BaZnO2 (Pna21), (100) surface, 12.6 Å film | DFT (PBEsol) | theoretical smallest direct gap 1.812 eV
(010) orthorhombic NaO surface (Immm), slab thickness = 12.1 Å | rev-vdW-DF2 (remark: doubtful: it includes the strain energy of another functional's geometry) | surface energy 0.59 J/m2
Zr3Ti2TaN6 (C2/m) | HSE06 hybrid DFT | density of states within about 0.4 eV of the Fermi level 0.339 states/eV per atom
InBiSb (P63/mmc) | r2SCAN meta-GGA | density 8.319 g/cm³ | mean distance to the nearest neighbour 3.194 Å | mean distance from Bi to its 11 nearest neighbours 3.460 Å | mean distance from Sb to its 11 nearest neighbours 3.460 Å
ZrTi2Pd3GeSi2 (Cm) | r2SCAN meta-GGA | mean distance from Ti to its 4 nearest neighbours 2.548 Å | mean distance from Zr to its 4 nearest neighbours 2.637 Å
(11-20) rhombohedral Ba5Sr2 surface (R-3m), slab thickness = 10.2 Å | r2SCAN+D4 | work function 2.44 eV
Ag2PbMnCl6 (R-3), neutral Ag vacancy, 30-atom cell | PBE0 | theoretical widest gap near the Fermi level 4.015 eV | net spin moment of the cell 14 μB | largest spin moment on one atom 4.558 μB
monoclinic TaMo3Ge7Si (Pm), Mn_Mo (next to 9 Ge), 1 out of 6 | HSEsol | density of states within about 0.4 eV of the Fermi level 0.145 states/eV per atom
rhombohedral Na3GaF6 (R-3), neutral V_Na (site 1 of 2), calculated in a cell of 30 atoms | r2SCAN meta-GGA | net spin moment of the cell 1 μB | largest spin moment on one atom 0.114 μB
rhombohedral NiCr2TiO6 (R3) | DFT (PBEsol) | largest spin moment on one atom 2.475 μB
monoclinic Mg2Ir3Zn6 (C2/m), neutral V_Ir (next to 1 Ir, 3 Mg and 8 Zn), pure-element reservoirs, 33-atom supercell | DFT-LDA (remark: doubtful: it includes the strain energy of another functional's geometry) | formation energy 1.23 eV
cubic Sc4SeS3 (Pm-3m) | OFR2 | density of states within about 0.4 eV of the Fermi level 0.586 states/eV per atom
(110) tetragonal La3AuZn2 surface (P4/mmm), slab thickness = 10.5 Å | r2SCAN meta-GGA | density of states within about 0.2 eV of the Fermi level 0.808 states/eV per atom
orthorhombic TaNb5Ga2N2 (Amm2) | DFT (PBEsol) | longitudinal speed of sound in a polycrystal 6.177 km/s | transverse speed of sound in a polycrystal 3.298 km/s | elastic Debye temperature 452.8 K
MgMnIn4S8 (R3m), P substituting for S (next to 3 In and 1 Mg), 1 in 16 | SevenNet-l3i5 (machine-learned potential) (remark: not the ground state) | substitution energy 1.59 eV
LuInI6 (C2), sheet, 1 layer | rev-vdW-DF2 | formation energy -1.16 eV/atom